Calculated properties

compound; space group; case; functional; remark; result
amorphous HfO2 with 6.7 OH per nm²; -; "reaction O-H* + HfCl4 → O-HfCl3* + HCl at a full inhibitor layer of butylphosphonic acid (bound by BuPO3H2 + OH* → PC4H10O3* + H2O; 3.3 per nm²), 1.19 nm² cell, gas at 10 Pa"; transition-state theory on rev-vdW-DF2//r²SCAN+rVV10; "not checked against measurements; one patch of a glass that a learned potential made; the top may be a constrained point on the way into the layer; with estimated vibrations"; log10 of the rate constant of the reaction from the adsorbed state in s⁻¹ (250 °C) 4.6
wurtzite AlN with Zn on 16.7% of the cation sites and Hf on 16.7% of the cation sites; -; (0001) film at +2% biaxial strain, one quasi-random Al32Zn8Hf8N48 cell; r²SCAN+rVV10; -; "density 5.233 g/cm³; effective polar phonon frequency (perpendicular to c) 567 cm-1; effective polar phonon frequency (along c) 452 cm-1"
the reaction Mo((CH3)3CN)2Cl2(g) + 2/3 BH3(g) → Mo(s) + 2 CH3C(CH2)CH3(g) + 2/3 BCl3(g) + 2 H2(g) + N2(g); -; -; ωB97M-V with measured sublimation enthalpies; this method missed its lab check; reaction enthalpy at 298 K -0.73 eV
a-Al2O3 with a surface OH coverage of 7.2 per nm²; -; "reaction O-H* + HfCl4 → O-HfCl3* + HCl at a full inhibitor layer of butylphosphonic acid (bound by BuPO3H2 + OH* → PC4H10O3* + H2O; 5.4 per nm²), less one molecule per cell,, at a gas pressure of 10 Pa, in a 1.11 nm² simulation cell"; transition-state theory on rev-vdW-DF2//r²SCAN+rVV10; "not checked against measurements; from a constrained structure, not a true saddle; one patch of a glass that a learned potential made; the products lie above the transition state; the reference layer relaxed to a lower form; the slab has a lower form; the top may be a constrained point on the way into the layer; with estimated vibrations"; log10 of the rate constant of the reaction from the adsorbed state in s⁻¹ (250 °C) 7.9
(101)-oriented α-cristobalite SiO2 with 4.9 single surface silanol groups per square nanometer; -; "etch step (*O)3Zr(OH) + HCl(g) → (*O)3ZrCl + H2O(g) (HCl replacing OH; Zr in place of the reacting Si atom), supercell cross-section 1.63 nm²"; RPBE//r²SCAN+rVV10; not checked against measurements; "reaction energy (from the separated reactants to the separated products) -0.45 eV; reaction energy (from the separated reactants to the adsorbed products, before desorption) -0.75 eV; desorption energy of the gaseous product 0.30 eV"
PbZrO3; Pbam; Ag atom occupying a Pb lattice site, Wyckoff position 4h, coordinated by 8 O at 2.73 Å on average; r²SCAN; -; "distance from the Ag atom to its nearest neighbour, O (charge +1) 1.99 Å; displacement of the Ag atom from the lattice site (charge +1) 1.31 Å; distance from the Ag atom to its nearest neighbour, O (charge -1) 2.40 Å; displacement of the Ag atom from the lattice site (charge -1) 0.11 Å; distance from the Ag atom to its nearest neighbour, O (charge -3) 2.93 Å; displacement of the Ag atom from the lattice site (charge -3) 0.79 Å"
the reaction SiF2I* → SiFI* + F* on Si-terminated PtSi(011) (axes b < a < c); -; -; harmonic transition-state theory on optB88-vdW//rev-vdW-DF2; the same calculation in rev-vdW-DF2 missed its lab check on barriers; "log10 of the forward rate constant in s⁻¹ (200 °C) 6.2; log10 of the forward rate constant in s⁻¹ (300 °C) 7.3; log10 of the forward rate constant in s⁻¹ (400 °C) 8.1; log10 of the backward rate constant in s⁻¹ (300 °C, per site at unit coverages) 5.3"
a-InGaZnO4; -; reaction In-O + H2O → In-OH + H-O of one molecule with one In-O bond, one 2.12 Å bond, chosen for its low-lying saddle point, between the attacked In (bonded to 6 O) and the leaving O (bonded to 1 Zn and 2 In, at 116° and 138° to the bond); PBE0-D3(BJ) on r²SCAN+rVV10 geometries; a learned potential made the glass; "theoretical gap of the cell at Γ (before the molecule comes) 3.24 eV; theoretical gap of the cell at Γ (with the molecule beside it, before it reacts) 3.44 eV"
gas-phase formation of SiH3Cl and CH4 from SiH3CH3 and HCl by protonolysis; -; -; ωB97X-D3(BJ); -; "Si-C distance (reacting bond in the first reactant) 1.87 Å; Si-C Mayer bond order (reacting bond in the first reactant) 1.10; Hirshfeld charge on the Si in the first reactant 0.31 e; H-Cl distance (reacting bond in the second reactant) 1.28 Å; H-Cl Mayer bond order (reacting bond in the second reactant) 0.99"
process MoO(NH3)Cl3(a) → MoO(HCl)(NH2)Cl2(a) on a β-Mo2N(001) slab terminated by Mo/N; -; -; harmonic transition-state theory on RPBE//rev-vdW-DF2; -; "log10 of the forward rate constant in s⁻¹ (200 °C) -0.7; log10 of the forward rate constant in s⁻¹ (300 °C) 1.6; log10 of the forward rate constant in s⁻¹ (400 °C) 3.1; log10 of the backward rate constant in s⁻¹ (300 °C) 9.6"
SiF4 adsorbed on Ir(211); -; -; rev-vdW-DF2; -; longest F-Si bond length within the adsorbate 1.58 Å
pseudomorphic Re film on Ag(111); -; 2-ML overlayer; r²SCAN+rVV10; -; "work function 4.88 eV; shortest distance from the first layer to substrate Ag 2.89 Å; Bader charge per atom of the first layer 0.10 e; magnitude of the top layer's Hirshfeld spin moment per atom 0.00 μB; top layer's d-band centre relative to the Fermi level -0.33 eV"
Si-I; -; defect pair of Al on a lattice site and the C interstitial, charge 0, spin 1/2, about C2v symmetry, nucleus: Si with 1 C at 1.82 Å and 3 Si at 2.33 to 2.46 Å, 1.82 Å from the atom with the most spin, mean of 2 alike; PBEsol on HSE06 geometries; -; net spin on the atom (in its Voronoi cell) 0.023 electrons
aqueous [GeF3(OH)3]²⁻; -; octahedral, singlet; ωB97M-V/SMD//B3LYP-D4 with no outer waters; -; "lowest Wiberg bond order from Ge to F 0.45; highest Wiberg bond order from Ge to F 0.47; lowest Wiberg bond order from Ge to hydroxide 0.58; highest Wiberg bond order from Ge to hydroxide 0.61"
wurtzite BeO; P63mc; -; HSE; -; "distance from O to Be (the 3 nearest Be) 1.64 Å; stretching force constant between O and Be (the 3 nearest Be) 5.5 eV/Å²; distance from O to Be (the 4th nearest Be) 1.65 Å; stretching force constant between O and Be (the 4th nearest Be) 5.1 eV/Å²"
dissociative electron attachment to gas-phase GaHCl yielding GaCl⁻ + H; -; -; ωB97M-V//ωB97X-D3(BJ); not checked against measurements; thermochemical threshold energy at 0 K 0.76 eV
a-GaZnO (Ga:Zn = 1:1); -; "H atom (neighbours Zn at 1.66 Å (which has 3 O), Zn at 1.88 Å (4 O); nearest O at 2.56 and 2.57 Å) at interstitial H (charge -1; as H on metal; nearest metals Zn at 1.7 Å, Zn at 1.9 Å, Zn at 2.3 Å, Zn at 2.8 Å and Zn at 3.0 Å)"; LAK on r²SCAN geometries; "such values missed their lab check, which had only other elements; a learned potential made the glass; usually not the lowest form at this charge; includes a lasting rearrangement of the glass"; "quadrupole coupling C_Q of ²H -0.035 MHz; field-gradient asymmetry η 0.88"
CH3CHO adsorbed on Ru/Si-terminated CsCl-type RuSi(110); -; -; RPBE//rev-vdW-DF2; the same calculation in rev-vdW-DF2 missed its lab check; "adsorption energy (negative if bound) 0.07 eV; formation energy (against CH4(g), H2O(g) and H2(g)) 2.77 eV"
an isolated pair of neutral Al and Hf atoms; -; lowest electronic state found, spin-unrestricted; scalar-relativistic r²SCAN; -; "expectation value of S² (1.2 Å apart) 0.79; expectation value of S² (1.3 Å apart) 0.79; expectation value of S² (1.4 Å apart) 0.79; expectation value of S² (1.5 Å apart) 0.79; expectation value of S² (1.6 Å apart) 0.79; expectation value of S² (1.8 Å apart) 0.81"
F_O in amorphous In-Zn oxide (In:Zn = 2:1); -; on a fourfold-coordinated O site with Zn (2.07, 2.10 Å) and In (2.17, 2.32 Å) neighbors in the defect-free host; DD-PBE0; "a learned potential made the glass; not checked against measurements; one site in one model"; reaction energy of filling the O vacancy (negative if favourable) (from ½F2, charge +2 when empty and +1 when filled, Fermi level at the conduction band minimum) -4.21 eV
5-layer stack of WSe2 in AbA BcB CaC BcB AbA stacking; -; stacking sequence read from the bottom up, capital letters denote anions; rev-vdW-DF2 with spin-orbit coupling; not checked against measurements; "mean electrostatic potential at layer 2's atoms minus layer 1's (from the bottom) -42.4 mV; mean electrostatic potential at layer 3's atoms minus layer 2's (from the bottom) -50.7 mV; mean electrostatic potential at layer 4's atoms minus layer 3's (from the bottom) 50.7 mV; mean electrostatic potential at layer 5's atoms minus layer 4's (from the bottom) 42.4 mV"
the aqueous oxidation of the Ge-Si bond of GeH3-SiH3 (a cluster model of SiGe) by peracetic acid; -; 3 further explicit waters, etchant at 1 mol/L, one-step oxidation; ωB97M-V/SMD//B3LYP-D4; "this method missed its lab check; ωB97M-V's barriers for Ge and SiGe are far above those from measured etch rates"; "Gibbs energy barrier at 25 °C (largest rise from the reactants or any minimum reached first) 113.8 kJ/mol; log10 of the Eyring rate per bond in s⁻¹ (25 °C, 1 mol/L of etchant) -7.1; log10 of the second-order Eyring rate constant per bond in L mol⁻¹ s⁻¹ (25 °C, dilute limit) -7.1"
one added water molecule (whole or as two hydroxyls) in amorphous Ga-Zn oxide (Ga:Zn = 2:1); -; at a site beside a void where it rests at charge 0 as a whole molecule, with O bonded to Zn at 2.14 Å; r²SCAN; "a learned potential made the glass; not checked against measurements, and a related check on crystals missed; one site in one model; includes a lasting rearrangement of the glass"; energy as two hydroxyls less that as the whole molecule 0.06 eV
CuAu-I ordered In0.5Ga0.5As; P-4m2; C atom occupying an As lattice site, net charge -1 e, In/Ga ordering on alternate (001) planes, unlike the near-random real alloy; r²SCAN; -; "Bader charge of Ga (mean over 2 atoms 2.0 Å from the defect's centre) 0.83 e; Bader charge of In (mean over 2 atoms 2.3 Å from the defect's centre) 0.82 e; Bader charge of As (mean over 4 atoms 3.9 Å from the defect's centre) -0.70 e; Bader charge of As (mean over 2 atoms 4.0 Å from the defect's centre) -0.71 e; Bader charge of As (mean over 2 atoms 4.1 Å from the defect's centre) -0.70 e; Bader charge of As (mean over 3 atoms 4.3 Å from the defect's centre) -0.71 e"